First-principles data

Compound  Symmetry  System  Functional  Remark  net μ_spin per cell [Bohr magnetons]  Highest spin moment of any atom [Bohr magnetons]
eulytite (Bi₄Si₃O₁₂)  -  tungsten-for-bismuth substitution, 1 in 8  optB88-vdW  -  3  2.426
antifluorite Mg₂Ge  -  silver-for-magnesium substitution, 1 in 16  DFT-LDA  doubtful  0.473  0.081
Cs3Rb2CuSb2  R-3m  neutral Sb vacancy, 32-atom cell  Hartree-Fock  -  1  0.083
UScS₃  Cmcm  arsenic-for-sulfur substitution (site 1 of 2), 16.7% As  HSE06 hybrid DFT  -  4.772  2.281